Calculated properties

formula & symmetry & method & average nearest-neighbor distance around Co (CN = 5) [Å] \\
\hline
La₂Ti₄Co₃Ir & No. 38 & r²SCAN & 2.465 \\
La₂MnCoSi₆ & No. 38 & r²SCAN & 2.291 \\